First-principles data

formula, space group, theory, remark, formation energy [eV per atom]
As2CsK2RbZn, R3m, TPSS, doubtful: it includes the strain energy of another functional's geometry, -0.45
Au2GeLaSi, I4mm, WC, -, -0.68